Simulation summary

At the HSE level, monoclinic CoPuBr$_{6}$ (C2/m) shows a theoretical smallest valence-to-conduction band separation at the same k-point of 2.07 eV. At the r²SCAN level, LaTc2Si2B (P4/mmm) shows an interband part of Im ε(ω) at a photon energy of 0.5 eV of 38, an interband part of Im ε(ω) at a photon energy of 0.75 eV of 32, an interband part of Im ε(ω) at a photon energy of 1 eV of 40, an interband part of Im ε(ω) at a photon energy of 1.25 eV of 34, an interband part of Im ε(ω) at a photon energy of 1.5 eV of 22 and an interband part of Im ε(ω) at a photon energy of 2 eV of 17. According to r²SCAN, Mo2Cr3B2 (C2/m) has an average QTAIM atomic volume of Mo of 13.5 Å^3, an average QTAIM atomic volume of Cr of 10.7 Å^3 and an average QTAIM atomic volume of B of 8.8 Å^3. According to r²SCAN+U, orthorhombic TlNiPtO$_{4}$ (Imma) has a formation energy per atom of -0.87 eV atom⁻¹.